When GaAu₂Cu₉ [P-3m1] is calculated with MACE-MPA-0 (machine-learned potential), the energy of formation is -0.05 eV/atom. When Pb4Ge3Sn [R3m] is calculated with rev-vdW-DF2, the energy of formation is 0.23 eV/atom. We ran DFT (PBEsol) on PtZn₂In [I-4m2] and found that its energy of formation is -0.26 eV/atom. We ran PET-OMat-S (machine-learned potential) on Ti3MoRu2 [P4/mmm] and found that its energy of formation is -0.52 eV/atom. We ran hybrid DFT (HSE06) on MgCdZn₅Se₇ [R3m] and found that its energy of formation is -0.92 eV/atom. When Sc3Ir2Cu [Cmmm] is calculated with DFT (PBEsol), the energy of formation is -0.78 eV/atom. When Ni₂CuIn [Fm-3m] is calculated with DFT (PBEsol), the energy of formation is -0.07 eV/atom. We ran DFT (PBEsol) on V4Co4Si3Ge [P-43m] and found that its energy of formation is -0.57 eV/atom. We ran vdW-DF-cx on Au₂InAg₂Sb [P-4m2] (remark: doubtful: it includes the strain energy of another functional's geometry) and found that its energy of formation is 0.01 eV/atom. When HfSiC₂ [P6₃mc] is calculated with PET-OMat-S (machine-learned potential), the energy of formation is -0.07 eV/atom. When HfMoS₄ [C2/c] is calculated with DFT (r2SCAN) (remark: doubtful: it includes the strain energy of another functional's geometry), the energy of formation is -1.19 eV/atom. We ran GAM on RbTlPdF₃Br [Pm] and found that its energy of formation is -1.72 eV/atom. When Al₂GeS [I-42d] is calculated with SevenNet-l3i5 (machine-learned potential), the energy of formation is -0.37 eV/atom. We ran DFT (r2SCAN) on BaNa₂La [P4/mmm] and found that its energy of formation is 0.21 eV/atom. We ran optB86b-vdW on B₅P₂AsSb₂ [C2] and found that its energy of formation is 0.02 eV/atom. When Ag₂ScBSe₄ [I-4] is calculated with DFT (r2SCAN), the energy of formation is -0.62 eV/atom.